Formula & Symmetry & System & Theory & WF [eV] \\
\hline
Hf6C & P-3m1 & (01-16) surface & r²SCAN & 3.5 \\